Simulation summary

Calculations on the 180° polarization domain wall on the (010) plane of orthorhombic HfO2 (space group No. 29, Pca2_1) (-3% biaxial strain across the polar axis, wall with polar layers in register and the tetragonal pattern reversed (locally Pbca)) with DFT-r2SCAN (remark: not checked against measurements; a lower form on the path isn't counted) yield a domain wall energy density of -91.5 mJ/m² and a domain-wall migration barrier for a one-step move of the whole wall, oxygen crossing the cation plane of 195.0 mJ/m².